[ωB97M-V without VV10//ωB97X-D3(BJ)] gaseous CH2FCF3, name: 1,1,1,2-tetrafluoroethane: dipole moment = 2.04 D, mean static electronic polarizability = 4.60 Å³
[LAK on r²SCAN geometries] amorphous InGaZnO4 of low density (4.75 g/cm³), Zn atom (bonded to 4 O; 2.66 Å from the defect) at interstitial H (charge +1; as a hydroxyl; nearest metals Ga at 2.4 Å, Ga at 2.6 Å, Zn at 2.7 Å, Zn at 2.9 Å and In at 3.2 Å) (remark: such values missed their lab check; a learned potential made the glass): quadrupole coupling C_Q of ⁶⁷Zn = 32.0 MHz
[harmonic transition-state theory on rev-vdW-DF2] dissociation of adsorbed CH3NH into adsorbed CH3 and NH on Si-terminated hexagonal MoSi2(10-11) (remark: this method missed its lab check on barriers): log10 of the forward rate constant in s⁻¹ (200 °C) = -9.6, log10 of the forward rate constant in s⁻¹ (300 °C) = -5.5, log10 of the forward rate constant in s⁻¹ (400 °C) = -2.6, log10 of the backward rate constant in s⁻¹ (300 °C, per site at unit coverages) = -9.7
[rev-vdW-DF2] NiO(tmeda) adsorbed on Ni(111), tmeda: tetramethylethylenediamine: shortest bond from adsorbate Ni to surface Ni = 2.48 Å, shortest bond from adsorbate O to surface Ni = 1.87 Å, longest Ni-N bond length within the adsorbate = 2.09 Å, longest C-N bond length within the adsorbate = 1.49 Å, C-C bond length within the adsorbate = 1.51 Å, Ni-O bond length within the adsorbate = 1.83 Å
[r2SCAN] alpha-Al2O3, defect pair of C on the O site and the H interstitial, charge +3, C1 symmetry, atom: the defect's H, with 1 C and 1 Al as neighbours: single-atom (Einstein) wavenumber (stiffest axis, with all other atoms held) = 3209 cm-1, single-atom (Einstein) wavenumber (middle axis, with all other atoms held) = 1552 cm-1, single-atom (Einstein) wavenumber (softest axis, with all other atoms held) = 1218 cm-1
[r²SCAN-D4//ωB97X-D3(BJ)] the gas-phase reaction HfCp2Cl2 + Si(OH)3(Si(OH)3) → Hf(Si(OH)3)Cp2Cl + SiCl(OH)3, second reactant: a molecular model of an oxygen vacancy, which is an Si-Si bond; surface modeled: silica (remark: not checked against measurements; another of the model's groups binds in the highest saddle, which may lie too low): activation enthalpy at 298 K (from separated reactants, singlet path) = 112.3 kJ/mol
[harmonic transition-state theory on optB88-vdW//rev-vdW-DF2] the reaction O3* → O2* + O* on Rh(111) precovered with 9.9 O per nm², 1.01 nm² cell (remark: the same calculation in rev-vdW-DF2 missed its lab check on clean surfaces' barriers; the saddle has no imaginary mode on a rigid slab; the layer rearranges into a higher form than its reference, and a lower one may exist; the search may have missed a lower arrangement of the layer): log10 of the reaction probability per collision from the gas (300 °C, if the layer doesn't block it) = 0.0
[ωB97X-D3(BJ)] gaseous SiCl3(StBu), name: (tert-butanethiolato)trichlorosilane: Si-Cl distance (center to ligand) = 2.035 Å, Si-S distance = 2.084 Å, smallest Cl-Si-Cl angle = 106 degrees, largest Cl-Si-Cl angle = 109 degrees, smallest Cl-Si-S angle = 105 degrees, largest Cl-Si-S angle = 115 degrees
[harmonic transition-state theory on RPBE//rev-vdW-DF2] Si(CH3)(OH)* dissociation into CH3* and SiOH* on W(110): log10 of the forward rate constant in s⁻¹ (200 °C) = 6.5, log10 of the forward rate constant in s⁻¹ (300 °C) = 7.7, log10 of the forward rate constant in s⁻¹ (400 °C) = 8.5, log10 of the backward rate constant in s⁻¹ (300 °C, per site at unit coverages) = 2.9
[r²SCAN+rVV10] a-SiCN:H with 21 at.% H (modeled as Si46N32C26H28), one NO molecule, most favorable site in one cell, center to nearest glass atom 2.41 Å before insertion, shortest contact after insertion 2.35 Å for O–H, no thermal motion (remark: the glass is a bond-switching model; the search can miss sites where the gas takes an electron or reacts; for the intact gas, which may also react with the glass): harmonic wavenumber of the guest with the glass held still (highest mode) = 1900 cm-1, harmonic wavenumber of the guest with the glass held still (2nd highest mode) = 170 cm-1, harmonic wavenumber of the guest with the glass held still (3rd highest mode) = 140 cm-1, harmonic wavenumber of the guest with the glass held still (4th highest mode) = 110 cm-1, harmonic wavenumber of the guest with the glass held still (5th highest mode) = 80 cm-1, harmonic wavenumber of the guest with the glass held still (6th highest mode) = 60 cm-1
[PBE0-D3(BJ)//ωB97X-D3(BJ)] gas-phase dissociative ionization e⁻ + Ta(NtBu)(OH)3 → Ta(NtBu)(OH)2 + OH⁺ + 2 e⁻ (remark: not checked against measurements): thermochemical threshold energy at 0 K = 18.28 eV
[harmonic transition-state theory on rev-vdW-DF2] CH2C(CH)O* + O* -> CHC(CH)O* + OH* on Ru (10-15) (remark: this method missed its lab check on barriers): log10 of the forward rate constant in s⁻¹ (200 °C, per site at unit coverages) = -3.4, log10 of the forward rate constant in s⁻¹ (300 °C, per site at unit coverages) = -0.5, log10 of the forward rate constant in s⁻¹ (400 °C, per site at unit coverages) = 1.6, log10 of the backward rate constant in s⁻¹ (300 °C, per site at unit coverages) = 3.3